Simulation summary

We ran r2SCAN+rVV10 on ClF3 on the fully Si–CH3 terminated Si(111) surface (coverage 0.87 per nm², reacted: split into FCl (unbound), CH3F (with CH3 from the surface, unbound) and F (on Si), 2 Cl-F bonds opened) and found that its nonlocal correlation contribution to the adsorption energy (dispersion) is -0.07 eV. We ran r2SCAN+rVV10 on ZnEt2 adsorbed on fluorinated rutile SnO2(110), with 4.7 terminal F and 4.7 bridging F per nm² (non-dissociative adsorption, θ = 0.78 nm⁻²) (remark: the gap nearly closes, so it's sensitive to the cell and method; at best metastable, as a reacted form is lower in r2SCAN+rVV10) and found that its nonlocal correlation contribution to the adsorption energy (dispersion) is -0.36 eV.